First-principles data

Mn$_2$FeNi (space group No. 25), 6 GPa by SG4 => lowest zone-centre optic mode frequency (negative when imaginary) 152.4 cm-1
SrMgSi$_4$ (space group No. 191) by PET-MAD-S 1.6 (machine-learned potential) => lowest zone-centre optic mode frequency (negative when imaginary) -48.28 cm-1
Fe3PdO (space group Pm-3m) by MS-PBEl => E$_{form}$ -0.22 eV atom⁻¹
Ca$_2$Zn$_4$Al$_3$Ga (space group No. 21) by optB86b-vdW (remark: doubtful: it includes the strain energy of another functional's geometry) => CaZn$_2$Al$_2$–CaZn$_2$Ga$_2$ mixing energy (I4/mmm endmembers as reference) -0.252 meV/atom